[ωB97X-D3(BJ)] gaseous MoCpF⁺, quartet, cation of: (cyclopentadienyl)fluoromolybdenum: Hirshfeld partial charge on molybdenum = 0.88 e, Hirshfeld charge on the Cp ligand = 0.36 e, Hirshfeld partial charge on fluorine = -0.23 e, Hirshfeld ρs(Mo) = 2.73, Hirshfeld spin population ρs(Cp) = 0.21, Hirshfeld ρs(F) = 0.05
[ωB97X-D3(BJ)] gaseous MoO(NH2), name: amidooxomolybdenum: Hirshfeld partial charge on molybdenum = 0.54 e, Hirshfeld partial charge on oxygen = -0.39 e, net Hirshfeld charge on the amido (NH2) group = -0.15 e, Hirshfeld ρs(Mo) = 2.89, Hirshfeld ρs(O) = 0.04, Hirshfeld spin population of the amido group = 0.07
[ωB97X-D3(BJ)] gaseous MoO2(NH2)2⁺, doublet, cation of: diamidodioxomolybdenum: Hirshfeld partial charge on molybdenum = 1.04 e, partial charge per O atom (Hirshfeld) = -0.27 e, lowest charge on any coordinated NH2 group from Hirshfeld population analysis = 0.10 e, most positive Hirshfeld (stockholder) charge on any NH₂ ligand = 0.40 e, Hirshfeld ρs(Mo) = -0.06, Hirshfeld spin on each O = 0.01
[ωB97X-D3(BJ)] gaseous MoCl5(NMe3), name: pentachloro(trimethylamine)molybdenum: Hirshfeld partial charge on molybdenum = 0.66 e, lowest Hirshfeld (stockholder) charge at any one chlorine centre = -0.22 e, most positive stockholder (Hirshfeld) charge of any Cl atom = -0.13 e, Hirshfeld charge on the trimethylamine ligand = 0.17 e, Hirshfeld ρs(Mo) = 0.80, least positive Hirshfeld spin population of any chlorine atom = -0.01
[ωB97X-D3(BJ)] gaseous MoO2Cl(OMe)⁺, doublet, cation of: chloro(methoxo)dioxomolybdenum: Hirshfeld partial charge on molybdenum = 1.05 e, min. Hirshfeld charge, single terminal O on central Mo = -0.23 e, maximum partial charge (Hirshfeld) of any monatomic O ligand on the central Mo = -0.22 e, Hirshfeld partial charge on chlorine = -0.03 e, Hirshfeld charge on the methoxy ligand = 0.43 e, Hirshfeld ρs(Mo) = -0.02
[ωB97X-D3(BJ)] gaseous MoCp(OMe)⁻, doublet, anion of: (cyclopentadienyl)(methoxo)molybdenum: Hirshfeld partial charge on molybdenum = 0.08 e, Hirshfeld charge on the Cp ligand = -0.69 e, Hirshfeld charge on the methoxy ligand = -0.38 e, Hirshfeld ρs(Mo) = 0.88, Hirshfeld spin population ρs(Cp) = 0.13, methoxido ligand spin population from Hirshfeld analysis = -0.01
[ωB97X-D3(BJ)] gaseous MoH(CO)5⁺, singlet, cation of: pentacarbonylhydridomolybdenum: Hirshfeld partial charge on molybdenum = 0.46 e, Hirshfeld partial charge on hydrogen = 0.02 e, lowest net charge of one carbonyl ligand from Hirshfeld population analysis = 0.04 e, max. signed Hirshfeld charge on one CO ligand = 0.13 e
[ωB97X-D3(BJ)] gaseous MoCpMe, name: (cyclopentadienyl)(methyl)molybdenum: Hirshfeld partial charge on molybdenum = 0.43 e, Hirshfeld charge on the Cp ligand = -0.18 e, Hirshfeld partial charge on the methyl (Me) ligand = -0.25 e, Hirshfeld ρs(Mo) = 1.75, Hirshfeld spin population ρs(Cp) = 0.19, Hirshfeld spin population ρs(CH₃) = 0.07